DFT results

tetragonal BaClBr(100) surface in P4/nmm, tetragonal, film thickness 7.4 Å
functional: PBEsol
CBM depth below vacuum: 2.7 eV

cubic Cd$_{4}$Te$_{3}$Se in P$\bar{4}$3m, cubic
functional: PET-MAD-S 1.6+D3(BJ) (machine-learned potential)
V/N: 33 Å³ per atom